Computed values

At the r²SCAN level, a thin film exposing the (010) face of Ag5Sn (about 9 Å thick ({110} on the underlying cubic axes)) shows a density of states within about 0.2 eV of the Fermi level of 0.239 states/eV per atom. According to GGA-PBEsol, the (10-11) surface of Li2CaAg2P2 in R-3m (3.6 Å film) has a density of states within about 0.2 eV of the Fermi level of 0.203 states/eV per atom. At the r2SCAN+D3(BJ)-ATM level, the (100) surface of orthorhombic CuO2Sr in Cmcm (3.6 Å film) shows a density of states within about 0.2 eV of the Fermi level of 0.281 states/eV per atom. At the HSE level, the (110) surface of tetragonal trinickel boride in I-4 (11.8 Å film) shows a density of states within about 0.2 eV of the Fermi level of 0.434 states/eV per atom.